{"formula": "SrGaTaO5", "sg": "No. 15", "xc": "MACE-MPA-0+D3(BJ) (machine-learned potential)", "bulk modulus K [GPa]": 109}
{"formula": "GeS2 (germanium(IV) sulfide)", "sg": "No. 137", "case": "Ti_Ge, 1 in 8", "xc": "TASK", "calculated max. energy gap near EF [eV]": 1.099, "calculated HOMO-LUMO energy gap ΔEHL [eV]": 1.099, "experiment": "undoped GeS2 (amorphous): optical gap 3.15 eV"}
{"formula": "FeCo4", "case": "slab model of the (0001) surface, about 8 Å thick ({111} on the underlying cubic axes), with Ni for the outermost Co", "xc": "rev-vdW-DF2+SOC", "magnetic moment [μ_B/atom]": 1.59}
{"formula": "Ba2Rh2Zn", "sg": "No. 166", "case": "(11-20) surface, 8.9 Å film", "xc": "r²SCAN", "E_vac − EF [eV]": 2.41}